Calculations on an O atom (neighbours Ga at 1.85 Å (which has 4 O), Zn at 2.04 Å (4 O), In at 2.19 Å (6 O)) in amorphous In-Ga-Zn oxide (In:Ga:Zn = 3:1:2) (defect-free, quenched sample 1, 1 eV broadening, energy scale calibrated to ZnO's measured peak) with r²SCAN with a full core hole (remark: such values missed their lab check; a learned potential made the glass) yield an onset of the O K-edge absorption (where the cross-section reaches 0.25 Mb) of 531.72 eV, a centroid of the O K-edge absorption (over 528 to 548 eV) of 538.17 eV, a peak energy of the O K-edge absorption (1st of 2 peaks) of 534.0 eV and a peak energy of the O K-edge absorption (2nd of 2 peaks) of 544.0 eV.
With LAK with a full core hole on r²SCAN geometries, we obtain for an O atom (neighbours Ga at 1.86 Å (which has 5 O), Zn at 1.97 Å (4 O), Zn at 2.14 Å (5 O), In at 2.20 Å (5 O)) in non-crystalline InGaZnO4 (defect-free quenched configuration #6, spectral broadening 1 eV, measured ZnO peak used as the energy calibration standard) (remark: such values missed their lab check; a learned potential made the glass) an onset of the O K-edge absorption (where the cross-section reaches 0.25 Mb) of 532.33 eV, a centroid of the O K-edge absorption (over 528 to 548 eV) of 538.56 eV, a peak energy of the O K-edge absorption (1st of 3 peaks) of 535.0 eV, a peak energy of the O K-edge absorption (2nd of 3 peaks) of 537.4 eV and a peak energy of the O K-edge absorption (3rd of 3 peaks) of 539.7 eV.
With LAK with a full core hole on r²SCAN geometries, we obtain for an O atom (neighbours Zn at 2.16 Å (which has 4 O), Zn at 2.27 Å (4 O), In at 2.30 Å (5 O), In at 2.35 Å (6 O), In at 2.40 Å (6 O)) in amorphous In-Zn mixed oxide with a molar In-to-Zn ratio of 1:1 (defect-free quenched configuration #4, spectral broadening 1 eV, measured ZnO peak used as the energy calibration standard) (remark: such values missed their lab check; a learned potential made the glass) an onset of the O K-edge absorption (where the cross-section reaches 0.25 Mb) of 531.11 eV, a centroid of the O K-edge absorption (over 528 to 548 eV) of 537.48 eV, a peak energy of the O K-edge absorption (1st of 2 peaks) of 532.7 eV and a peak energy of the O K-edge absorption (2nd of 2 peaks) of 536.8 eV.
With r²SCAN with half a core hole, we obtain for an O atom (neighbours Ga at 1.84 Å (which has 4 O), In at 2.15 Å (5 O), In at 2.18 Å (6 O)) in amorphous In-Ga mixed oxide with a molar In-to-Ga ratio of 1:1 (defect-free quenched configuration #3, spectral broadening 1 eV, measured ZnO peak used as the energy calibration standard) (remark: such values missed their lab check; a learned potential made the glass) an onset of the O K-edge absorption (where the cross-section reaches 0.25 Mb) of 531.27 eV, a centroid of the O K-edge absorption (over 528 to 548 eV) of 538.68 eV, a peak energy of the O K-edge absorption (1st of 3 peaks) of 532.8 eV, a peak energy of the O K-edge absorption (2nd of 3 peaks) of 537.0 eV and a peak energy of the O K-edge absorption (3rd of 3 peaks) of 541.7 eV.
With r²SCAN with a full core hole, we obtain for the mean spectrum of 8 random O atoms in amorphous mixed oxide of indium, gallium and zinc in the atomic proportions 3:1:1 (defect-free quenched configuration #3, spectral broadening 1 eV, measured ZnO peak used as the energy calibration standard) (remark: such values missed their lab check; a learned potential made the glass) an onset of the O K-edge absorption (where the cross-section reaches 0.25 Mb) of 531.85 eV, a centroid of the O K-edge absorption (over 528 to 548 eV) of 538.46 eV, a peak energy of the O K-edge absorption (1st of 2 peaks) of 533.6 eV and a peak energy of the O K-edge absorption (2nd of 2 peaks) of 538.5 eV.
Calculations on an O atom (neighbours Ga at 1.97 Å (which has 6 O), In at 2.10 Å (6 O), In at 2.11 Å (6 O), In at 2.40 Å (5 O)) in amorphous mixed oxide of indium, gallium and zinc in the atomic proportions 5:1:3 (defect-free quenched configuration #4, spectral broadening 1 eV, measured ZnO peak used as the energy calibration standard) with r²SCAN with half a core hole (remark: such values missed their lab check; a learned potential made the glass) yield an onset of the O K-edge absorption (where the cross-section reaches 0.25 Mb) of 531.77 eV, a centroid of the O K-edge absorption (over 528 to 548 eV) of 538.80 eV, a peak energy of the O K-edge absorption (1st of 2 peaks) of 534.1 eV and a peak energy of the O K-edge absorption (2nd of 2 peaks) of 540.2 eV.
Calculations on an O atom (neighbours Ga at 1.82 Å (which has 4 O), Zn at 1.88 Å (4 O), Zn at 2.01 Å (4 O), Ga at 2.22 Å (5 O); 3.53 Å from the defect) at an O vacancy (charge +2; the missing O was bonded to 2 In and 2 Zn; nearest metals Zn at 1.8 Å, Zn at 2.1 Å, In at 2.3 Å, In at 2.7 Å and Ga at 3.3 Å) in amorphous mixed oxide of indium, gallium and zinc in the atomic proportions 2:1:1 (1 eV broadening, energies calibrated against the measured ZnO peak) with r²SCAN with half a core hole (remark: such values missed their lab check; a learned potential made the glass; includes a lasting rearrangement of the glass) yield an onset of the O K-edge absorption (where the cross-section reaches 0.25 Mb) of 532.92 eV, a centroid of the O K-edge absorption (over 528 to 548 eV) of 539.28 eV, a peak energy of the O K-edge absorption (1st of 3 peaks) of 535.6 eV, a peak energy of the O K-edge absorption (2nd of 3 peaks) of 537.4 eV and a peak energy of the O K-edge absorption (3rd of 3 peaks) of 544.3 eV.
Calculations on an O atom (neighbours Ga at 1.81 Å (which has 4 O), Ga at 1.99 Å (5 O), In at 2.10 Å (6 O)) in amorphous In-Ga mixed oxide with a molar In-to-Ga ratio of 3:1 (defect-free quenched configuration #2, spectral broadening 1 eV, measured ZnO peak used as the energy calibration standard) with r²SCAN with half a core hole (remark: such values missed their lab check; a learned potential made the glass) yield an onset of the O K-edge absorption (where the cross-section reaches 0.25 Mb) of 532.13 eV, a centroid of the O K-edge absorption (over 528 to 548 eV) of 538.91 eV, a peak energy of the O K-edge absorption (1st of 3 peaks) of 535.0 eV, a peak energy of the O K-edge absorption (2nd of 3 peaks) of 537.7 eV and a peak energy of the O K-edge absorption (3rd of 3 peaks) of 540.3 eV.